1. FeIr2 (Immm), interstitial B: r²SCAN B binding energy (one added atom) -0.48 eV, volume change on inserting one B atom 9.0 Å3, change in total magnetization of the cell upon insertion of one B atom 1.49 μ_B